Calculated properties

| Formula | System | Method | Remark | Result |
|---|---|---|---|---|
| the reaction Al(N(CH3)2)F* → Al(N(CH3)2)* + F* on Al/Rh-terminated RhAl(110) | - | optB88-vdW//rev-vdW-DF2 | this method puts whole depositions too far uphill | reaction energy (each species adsorbed separately) 1.04 eV |
| CH₂CH* dissociation to CH₂* + CH* on CoSi₂(111)-Si | - | RPBE//rev-vdW-DF2 | not checked against measurements | reaction energy (each species adsorbed separately) 1.04 eV |
| the reaction CNC(CH2)NC* → CH2CNC* + CN* on Ru(0001) precovered with 3.9 N per nm² | 1.02 nm² cell | rev-vdW-DF2 | not checked against measurements; the layer rearranges into a higher form than its reference, and a lower one may exist; the search may have missed a lower arrangement of the layer | reaction energy (each species adsorbed separately) 0.23 eV |
| the reaction Cu(acac)2* + O* → Cu(acac)* + CH3C(O)2CHC(CH3)O* on Cu(111) | acac: acetylacetonate | RPBE//rev-vdW-DF2 | this method puts whole depositions too far uphill | reaction energy (each species adsorbed separately) 0.08 eV |
| elementary step H₂O* + * → OH* + H* on θ-CuAl₂(001) with Al termination | - | RPBE//rev-vdW-DF2 | not checked against measurements | reaction energy (each species adsorbed separately) -0.86 eV |
| clean Si(001)-(2×1) with one P atom in the nearest equivalent top-layer site not bonded to the reaction site | reaction AsH3(g) → AsH2* + H* (dissociative adsorption) at the two atoms of one dimer (bare Si and bare Si), 2.36 nm² cell | HSE06-D3(BJ)//r2SCAN+rVV10 | not checked against measurements | reaction energy (from the separated reactants to the product) -2.66 eV |
| H–O bond cleavage in adsorbed OH on Mo(110), leaving H* and O* | - | RPBE//rev-vdW-DF2 | not checked against measurements | reaction energy (each species adsorbed separately) -1.11 eV |
| dissociation of adsorbed CH₃N(C)CH₂CN(CH₂)CH₃ into adsorbed CH₃N(C)CH₂CN(CH)CH₃ and H on Ni(111) | - | RPBE//rev-vdW-DF2 | not checked against measurements | reaction energy (each species adsorbed separately) 0.03 eV |